DFT results

According to PET-OMat-S (machine-learned potential), Al₄Sb₃N (P-43m) (at the lattice parameters of Ga₄Sb₃N) (remark: without LO-TO splitting) has a highest-frequency Γ mode without LO–TO splitting of 422 cm⁻¹.
At the PET-OMat-S (machine-learned potential) level, Ca₃Mn₂O₈ (R-3m) (remark: without LO-TO splitting) shows a highest-frequency Γ mode without LO–TO splitting of 871 cm⁻¹.
At the PET-OMat-S+D3(BJ) (machine-learned potential) level, PbTiCl6 (R3) (remark: without LO-TO splitting) shows a highest-frequency Γ mode without LO–TO splitting of 316 cm⁻¹.
At the MACE-MPA-0 (machine-learned potential) level, ordered Ba₀.₅Ca₀.₅SnO₃ (P4/mmm) (remark: without LO-TO splitting) shows a highest-frequency Γ mode without LO–TO splitting of 746 cm⁻¹.